Calculations on monoclinic (P21/c) Hf0.5Zr0.5O2 with Ca on 3.12% of the cation sites and compensating vacancies on 1.56% of the O sites (clamped to the polar phase's (111) plane at +2% biaxial strain, in its own lowest orientation, one quasi-random Zr16Hf15CaO63 cell) with r2SCAN+rVV10 yield a mean Bader charge of Ca of 1.57 e, a mean Bader charge of Hf of 2.72 e, a mean Bader charge of Zr of 2.68 e and a mean Bader charge of O of -1.35 e.

With HSE06 on r2SCAN geometries, we obtain for an In atom (bonded to 5 O; 3.41 Å from the defect) at an O vacancy (charge +2; the missing O was bonded to 1 In and 2 Ga; nearest metals Ga at 2.1 Å, In at 2.3 Å, Ga at 2.8 Å, In at 3.4 Å and Ga at 3.4 Å) in non-crystalline In-Ga oxide of metal composition In:Ga = 3:1 (remark: such values missed their lab check, which had only other elements; a learned potential made the glass; includes a lasting rearrangement of the glass) a quadrupole coupling C_Q of ¹¹⁵In of -151 MHz.

With r2SCAN+rVV10, we obtain for an isolated HfO2(110) slab of 5 cation layers cleaved from the bulk polar orthorhombic Pmn21 phase (indexed on a 3.4 × 5.1 × 3.8 Å cell, with 1 HF taken up on each face per 47 Å² cell) (remark: not checked against measurements) a polar displacement in the film's middle as a share of the bulk's (along the bulk's direction) of 97 %, a polar displacement of the cations relative to the anions in the film's middle (in-plane magnitude) of 0.303 Å and a polar displacement of the cations relative to the anions in the film's middle (out-of-plane magnitude) of 0.000 Å.

Calculations on a 3-atom Mg cluster on Si(111), with one H on each top Si atom (unreacted with the surface) with r2SCAN+rVV10 (remark: this method missed its lab check; the heaped form may be barely stable, or a saddle) yield an energy of the heaped or upright form less the flat-lying form of 0.31 eV.

Calculations on the Cr(CO)6 adsorption complex on Si0.5Ge0.5(100)-(2x1) at an hydrogen coverage of one atom per dimer atom (coverage 0.82 per nm², intact) with HSE06-D3//r2SCAN+rVV10 (remark: not checked against measurements; one random arrangement of the alloy) yield an adsorption energy (negative if bound) of -0.54 eV.

Calculations on the gas-phase reaction TiCpI3 → TiCpI2 + I with PBE0-D3(BJ) yield a bond dissociation enthalpy at 298 K of 208.0 kJ/mol and a reaction entropy at 298 K and 1 bar of 165 J/(mol K).

With r2SCAN ΔSCF on r2SCAN+rVV10 geometries, we obtain for an O atom (bonded to C, and to Ti of the surface; O-C 1.17 Å, O-surface Ti 2.46 Å; one of 3 alike) of intact adsorbed Mo(CO)6 on pristine TiN(100) (coverage 0.86 per nm²) (remark: its lab check passed, but had no case like this) a core-level O 1s binding energy (from the Fermi level, calibrated to one measured line) of 533.41 eV.

Calculations on vanadium on the tungsten sublattice at the (110) stacking fault in WSi2 (tungsten silicide) (I4/mmm) (with a shift of 1/4[1-11]) with RPBE on r2SCAN geometries (remark: not checked against measurements) yield a segregation energy (on the site nearest the fault plane, negative if bound) of -0.187 eV.